Simulation summary

Formula  Space group  System  Theory  Remark  Result
AuPS2  Cm  197Au Mössbauer parameters  r²SCAN+rVV10  -  quadrupole splitting ΔEQ of Au 3.41 mm/s; zz component of the Au electric-field-gradient tensor in its principal axis system 32.0 ×10²¹ V/m²; η of the EFG at Au 0.13
BeSe(110)/Bi4Ge3O12(110) junction  -  -  r²SCAN+rVV10 with HSE06 band edges  -  Ec(BeSe) - Ec(Bi4Ge3O12) 0.56 eV
RuBi4I2  I4/m  -  r²SCAN+SOC  The undoped crystal's own electrons and holes change the coefficient by 10 μV/K or more up to 10¹⁹ per cm³ at 600 K and up to 10²⁰ at 900 K, and the second set's often at heavier doping and lower temperature too. Those values, of which some even have their sign reversed, hang on the gap, and on giving electrons and holes the same relaxation time. r2SCAN usually makes a gap too narrow. HSE06 gives these bands a gap of 0.83 eV  intrinsic conductivity per unit relaxation time (σ/τ) at T = 300 K 3.9e-05 ×10¹⁸ per Ω m s
Li3Bi3NpS8  R-3m  -  r2SCAN  -  nearest-neighbour Np–S distance 2.70 Å; nearest-neighbour Li–S distance 2.75 Å; nearest-neighbour Bi–S distance 2.83 Å
Sc3IrIn2Al3  P-62m  -  r2SCAN  -  magnitude of e²qQ/h at the Ir site 230 MHz; highest Ir NQR frequency 115 MHz
Rb2OsF6  P-3m1  -  r2SCAN  -  magnitude of e²qQ/h at the Os site 791 MHz; highest Os NQR frequency 398 MHz
Rb2Na3CuAs2  P63/mmc  -  r²SCAN+rVV10 shifted to the HSE06 gap  -  coefficient of direct absorption for 589 nm light 7.1 per μm
Ce2RhIr  P2_1/m  -  r2SCAN  -  zz component of the Ir electric-field-gradient tensor in its principal axis system -30.6 ×10²¹ V/m²; η of the EFG at Ir 0.40; magnitude of e²qQ/h at the Ir site 605 MHz; highest Ir NQR frequency 310 MHz